Computed values

AuSbSe in Cm; r²SCAN+rVV10; Im ε_inter at ħω = 0.5 eV: 9.5; Im ε_inter at ħω = 0.75 eV: 15; Im ε_inter at ħω = 1 eV: 22; Im ε_inter at ħω = 1.25 eV: 28; Im ε_inter at ħω = 1.5 eV: 29; Im ε_inter at ħω = 2 eV: 23
Ba2BiAs2 in Immm; r²SCAN+rVV10; Im ε_inter at ħω = 0.5 eV: 9.1; Im ε_inter at ħω = 0.75 eV: 7.7; Im ε_inter at ħω = 1 eV: 11; Im ε_inter at ħω = 1.25 eV: 17; Im ε_inter at ħω = 1.5 eV: 14; Im ε_inter at ħω = 2 eV: 10
Mo12Ga2AlSi in Pmmm; r2SCAN meta-GGA; Im ε_inter at ħω = 3 eV: 25; Im ε_inter at ħω = 5 eV: 13
Fe7CoN2 in Fm-3m; r2SCAN meta-GGA; Im ε_inter at ħω = 3 eV: 13; Im ε_inter at ħω = 5 eV: 7.2
IrIn6Sb2 in P-62m; r²SCAN+rVV10; Im ε_inter at ħω = 0.5 eV: 95; Im ε_inter at ħω = 0.75 eV: 70; Im ε_inter at ħω = 1 eV: 53; Im ε_inter at ħω = 1.25 eV: 41; Im ε_inter at ħω = 1.5 eV: 41; Im ε_inter at ħω = 2 eV: 30
Ni5Cu in Cmmm; r2SCAN meta-GGA; Im ε_inter at ħω = 3 eV: 10; Im ε_inter at ħω = 5 eV: 3.9
La2YNi2 in Cmmm; r2SCAN meta-GGA; Im ε_inter at ħω = 3 eV: 12; Im ε_inter at ħω = 5 eV: 5.1
Mg3Ga2 in R-3c; r2SCAN meta-GGA; Im ε_inter at ħω = 0.5 eV: 106; Im ε_inter at ħω = 0.75 eV: 42; Im ε_inter at ħω = 1 eV: 21; Im ε_inter at ħω = 1.25 eV: 15; Im ε_inter at ħω = 1.5 eV: 12; Im ε_inter at ħω = 2 eV: 58